O vacancy near the Al$_2$O$_3$/In-terminated InP(001) interface, 0.7 Å into the amorphous Al2O3 from interface 2, the lower cation-terminated (001) face of InP against Al2O3, at a site bonded to 2 Al + 1 In / r2SCAN meta-GGA (remark: one site in one model; one charge is only metastable; a lower structure may be missing; the same calculation in HSE06 missed its lab check) / ε(+2/+1) − E$_{VBM}$, InP -0.07 eV / ε(+2/0) − E$_{VBM}$, InP -0.13 eV
In vacancy near the interface of pseudomorphic In$_{0.5}$Ga$_{0.5}$As on InP(001), In$_{0.5}$Ga$_{0.5}$As side of interface 1, depth 5.1 Å, 4 As first neighbours / HSE06 hybrid DFT (remark: one site in one model; a metastable level; the defect moves or rebonds away from this site; this method missed its lab check) / ε(0/-1) − E$_{VBM}$, InP 0.77 eV / CTL (0/-1) depth below the InP CBM 0.55 eV
O vacancy near the HfO$_2$/In-terminated InP(001) interface, 1.2 Å into the amorphous HfO2 from interface 1, the upper cation-terminated (001) face of InP against HfO2, at a site bonded to 2 Hf + 1 In / r2SCAN meta-GGA (remark: one site in one model; a metastable level in HSE06; the same calculation in HSE06 missed its lab check) / ε(+1/0) − E$_{VBM}$, InP 0.68 eV